Computed values

DFT-PBEsol predicts that NiIr3Co4 (space group C222) (remark: doubtful: it relaxed to a cell whose proportions differ from the given one's by over 8%) has a bulk modulus B of 278 GPa.

DFT-PBEsol predicts that LaSb2O4Cl (space group P4/mmm) has a bulk modulus B of 79 GPa.

EAM (force field) predicts that Au3CuAg2 (space group C2/m) has a bulk modulus B of 148 GPa.

DFT-PBEsol gives KNaAsH (space group P3m1) a bulk modulus B of 17 GPa.

SevenNet-l3i5 (machine-learned potential) predicts that MgYPdAu (space group F-43m) has a bulk modulus B of 83 GPa.

DFT (LDA) predicts that Pb3CdS4 (space group C2/m) has a bulk modulus B of 69 GPa.

DFT-PBEsol gives TiIrCuAl (space group F-43m) a bulk modulus B of 195 GPa.

PET-OMAD-S (machine-learned potential) gives CaIr2SiSn (space group I4mm) a bulk modulus B of 115 GPa.

DFT-HSE06 predicts that ZrRhAl5 (space group P4/mmm) has a bulk modulus B of 123 GPa.

HISS+SOC gives Fr2CuAgTiSe4 (space group C222) a bulk modulus B of 24 GPa.

DFT-PBEsol predicts that Na2Cd2F4BrCl (space group I4mm) has a bulk modulus B of 32 GPa.

PET-MAD-S 1.6+D3(BJ) (machine-learned potential) gives LiGaS2 (space group P-4m2) a bulk modulus B of 52 GPa.

DFT-PBEsol predicts that Ta2MoCN2 (space group Ama2) has a bulk modulus B of 317 GPa.

DFT-PBEsol predicts that HfPS (space group P4/nmm) has a bulk modulus B of 135 GPa.

r2SCAN+D3(BJ) predicts that Tl3Ga3SeS2Te3 (space group P1) has a bulk modulus B of 18 GPa.

MACE-MPA-0 (machine-learned potential) gives HfTi2NbN4 (space group P3m1) a bulk modulus B of 277 GPa.